With DFT-PBE, we obtain for the (11-20) TiWTaC3 surface [P3m1] (film thickness 9.2 Å) a work function of 4.2 eV.
Calculations on a 2D sheet of ScSbSe2Te [R3m] (3 layers thick) with hybrid DFT (HSE06) (remark: doubtful) yield a work function of 6.3 eV.